Computed values

DFT (r2SCAN) run on Al5Ca (P6/mmm) finished: calculated bandgap = 0.0 eV
hybrid DFT (HSE06) run on PuNaRb2OF5 (I4mm) finished: calculated smallest direct band-gap energy Eg,dir = 3.67 eV
DFT (r2SCAN) run on Mn4ScP2 (P42/mnm) finished: Drude plasma energy ħΩ_p = 1.96 eV, RMS Fermi velocity = 2.02 ×10⁵ m/s, λ × ρ0 = 28.3 ×10⁻¹⁶ Ω m², lowest free-carrier plasma energy = 1.70 eV, maximum plasma frequency = 2.08 eV, product of resistivity and electron mean free path along the most favourable axis = 25.2 ×10⁻¹⁶ Ω m²
r2SCAN+rVV10 run on YInSe3 (P3m1) finished: ΔHf = -1.4 eV per atom